Computed values

Q: What does HSE06 give for C on Si's site next to interstitial H in zinc-blende SiGe [F-43m] (an ordered alloy, charge 0, spin 1/2, about C3v symmetry, nucleus: Si with 4 Ge at 2.39 to 2.40 Å, 5.81 Å from the atom with the most spin, mean of 3 alike)?
A: The spin-up minus spin-down electron count in the atom's Voronoi cell is 0.025 electrons, the s-orbital spin population in the atom's PAW sphere is 0.003 electrons and the atomic p spin population ρ_p (PAW sphere) is 0.008 electrons.

Task: estimate the HSE06 result for the vacancy-B pair (V_C–B_Si) in 4H-silicon carbide [P6₃mc, hexagonal] (4H polytype, charge 0, spin 1/2, on the hexagonal site of C and the quasi-cubic site of Si, about Cs symmetry, nucleus: Si with 4 C at 1.88 Å, 3.04 Å from the atom with the most spin, mean of 2 alike).
Answer: spin-up minus spin-down electron count in the atom's Voronoi cell 0.018 electrons, s-orbital spin population in the atom's PAW sphere 0.003 electrons, atomic p spin population ρ_p (PAW sphere) 0.005 electrons and d-projected spin magnetization within the atom's PAW sphere 0.004 electrons

Q: What does DD-PBE0 on HSE06 geometries give for substitutional Ni on the Hf site (Ni_Hf) in m-hafnia (charge 0, spin 1, about C1 symmetry, nucleus: Hf with 7 O at 2.04 to 2.25 Å, 3.82 Å from the atom with the most spin) (remark: the ground state is unsure)?
A: The spin-up minus spin-down electron count in the atom's Voronoi cell is -0.011 electrons.

Task: estimate the r²SCAN on HSE06 geometries result for an Al-vacancy complex (V_Si–Al_Si) in diamond cubic silicon (charge -2, spin 1/2, about C2h symmetry, nucleus: Si with 3 Si at 2.35 to 2.41 Å and 1 Al at 2.74 Å, with the most spin, mean of 4 alike).
Answer: spin-up minus spin-down electron count in the atom's Voronoi cell 0.133 electrons

Task: estimate the r²SCAN on HSE06 geometries result for substitutional Ti on the Zr site (Ti_Zr) in monoclinic zirconium dioxide [P2₁/c, monoclinic] (charge +2, spin 1, about C1 symmetry, nucleus: O with 3 Zr at 2.06 to 2.14 Å, 4.99 Å from the atom with the most spin) (remark: a lower, rearranged state exists).
Answer: spin-up minus spin-down electron count in the atom's Voronoi cell 0.054 electrons

Task: estimate the HSE06 result for the vacancy-Si pair (V_N–Si_N) in beta-silicon nitride (charge +1, spin 1/2, on the N site with 3 Si at a mean 1.73 Å and the N site with 3 Si at a mean 1.74 Å, about C1 symmetry, nucleus: Si with 4 N at 1.72 to 1.73 Å, 2.9 Å from the atom with the most spin).
Answer: spin-up minus spin-down electron count in the atom's Voronoi cell 0.011 electrons, s-orbital spin population in the atom's PAW sphere 0.003 electrons, atomic p spin population ρ_p (PAW sphere) 0.005 electrons and d-projected spin magnetization within the atom's PAW sphere 0.002 electrons

Q: What does r²SCAN on HSE06 geometries give for the H-H pair (Hᵢ–Hᵢ) in α-quartz silicon dioxide [P3₂21, trigonal] (charge -1, spin 1/2, about C2 symmetry, nucleus: Si with 2 H at 1.63 Å and 4 O at 1.68 to 1.73 Å, 1.63 Å from the atom with the most spin) (remark: this charge is never the stable one)?
A: The spin-up minus spin-down electron count in the atom's Voronoi cell is 0.043 electrons.

Task: estimate the HSE06 result for F on O's site next to a vacancy of O in HfZrO4 [Pc] (polar orthorhombic phase, Hf and Zr in alternate (001) planes, charge 0, spin 1/2, on the O site with 2 Hf and 1 Zr at a mean 2.11 Å and the O site with 2 Hf and 2 Zr at a mean 2.19 Å, about C1 symmetry, nucleus: Zr with 6 O at 2.05 to 2.27 Å, 3.53 Å from the atom with the most spin).
Answer: spin-up minus spin-down electron count in the atom's Voronoi cell 0.133 electrons, s-orbital spin population in the atom's PAW sphere 0.013 electrons, atomic p spin population ρ_p (PAW sphere) 0.002 electrons and d-projected spin magnetization within the atom's PAW sphere 0.073 electrons